Computed values

ωB97X-D3(BJ) gives the gas-phase reaction of MoOCl3 with (CH3)3CNH2 giving MoO((CH3)3CNH)Cl2 and HCl an activation entropy at 298 K and 1 bar (from separated reactants, doublet path) of -193.9 J/(mol K) and a zero-point contribution to the activation enthalpy (from separated reactants, doublet path) of -8.0 kJ/mol.
ωB97X-D3(BJ) gives the gas-phase reaction between TiBr4 and GeH2 yielding the insertion product Ti(GeH2Br)Br3 an activation entropy at 298 K and 1 bar (from separated reactants, singlet path) of -135.8 J/(mol K) and a zero-point contribution to the activation enthalpy (from separated reactants, singlet path) of 6.6 kJ/mol.
ωB97X-D3(BJ) (ωB97X-V for some structures) predicts that the gas-phase oxidative addition Ru(cymene) + HBr → RuH(cymene)Br (cymene: p-cymene) (remark: spin-contaminated) has an activation entropy at 298 K and 1 bar (from separated reactants, singlet path) of -135.5 J/(mol K) and a zero-point contribution to the activation enthalpy (from separated reactants, singlet path) of 2.1 kJ/mol.
ωB97X-D3(BJ) gives the gas-phase protonolysis of MeCpPtMe3 by CH3CH2OH, giving Pt(CH3CH2O)(CH3)3 and MeCpH (MeCpH: 1-methylcyclopentadiene) an activation entropy at 298 K and 1 bar (from separated reactants, singlet path) of -189.1 J/(mol K) and a zero-point contribution to the activation enthalpy (from separated reactants, singlet path) of -3.2 kJ/mol.
ωB97X-D3(BJ) predicts that the homogeneous gas reaction in which IrCl3 and SiH2I2 swap ligands to yield IrCl2I and SiH2ClI has an activation entropy at 298 K and 1 bar (from separated reactants, triplet path) of -187.6 J/(mol K) and a zero-point contribution to the activation enthalpy (from separated reactants, triplet path) of 3.7 kJ/mol.
ωB97X-D3(BJ) predicts that the gas-phase abstraction Ir(EtCp)(CO)2 + CH3 → Ir(cyclo[C(CHCH3)CHCHCHCH])(CO)2 + CH4 has an activation entropy at 298 K and 1 bar (from separated reactants, doublet path) of -141.5 J/(mol K) and a zero-point contribution to the activation enthalpy (from separated reactants, doublet path) of -2.8 kJ/mol.